DFT results

pristine (0001) facet of β-phase Si3N4, surface N atom (bonded to 2 Si, and to Zn of the adsorbate; 0.2 Å below the adsorbate-free surface's top heavy atom; N-Si 1.69 to 1.73 Å, N-adsorbate Zn 1.95 Å) beside reacted ZnEt2 (split into C2H5Zn (on N and Si) and C2H5 (on Si)), adsorption density 0.67 nm⁻² | r2SCAN on r2SCAN+rVV10 geometries (remark: the surface is metastable, as it has a lower form; other products may be lower) | ground-state q_Bader(N): -2.08 e | Q_Bader of N (final state, incl. core-hole charge): -1.60 e